Simulation summary

the product complex of the gas-phase ligand exchange AlF3 + Al(N(CH3)2)3 → Al(N(CH3)2)F2 + Al(N(CH3)2)2F (calculated as a singlet) was studied in ωB97X-D3(BJ), where its Al-F distance (bond that the reaction breaks) equals 3.93 Å, its Al-F Mayer bond order (bond that the reaction breaks) equals 0.00, its Al-N distance (bond that the reaction breaks) equals 1.96 Å, its Al-N Mayer bond order (bond that the reaction breaks) equals 0.66, its Al-N distance (bond that the reaction forms) equals 1.91 Å and its Al-N Mayer bond order (bond that the reaction forms) equals 0.71.
the association complex formed by W(CH₃)F₅ and Al(CH₃)₃ in the gas phase before they exchange ligands to yield W(CH₃)₂F₄ and Al(CH₃)₂F (calculated as a singlet) was studied in ωB97X-D3(BJ), where its Al-F distance (bond that the reaction forms) equals 2.12 Å and its Al-F Mayer bond order (bond that the reaction forms) equals 0.20.
Within ωB97X-D3(BJ), the gas-phase protolysis Al(CH3O)2F + CH3OH → Al(CH3O)3 + HF is found to have a Al-F distance (reacting bond in the first reactant) of 1.65 Å, a Al-F Mayer bond order (reacting bond in the first reactant) of 1.10, a Hirshfeld charge on the Al in the first reactant of 0.75 e, a H-O distance (reacting bond in the second reactant) of 0.96 Å and a H-O Mayer bond order (reacting bond in the second reactant) of 0.98.
Within ωB97X-D3(BJ), the gas-phase ligand exchange AlF3 + Al(N(CH3)2)3 → Al(N(CH3)2)F2 + Al(N(CH3)2)2F is found to have a Al-F distance (reacting bond in the first reactant) of 1.64 Å, a Al-F Mayer bond order (reacting bond in the first reactant) of 1.15, a Hirshfeld charge on the Al in the first reactant of 0.86 e, a Al-N distance (reacting bond in the second reactant) of 1.78 Å, a Al-N Mayer bond order (reacting bond in the second reactant) of 1.11 and a Hirshfeld charge on the Al in the second reactant of 0.58 e.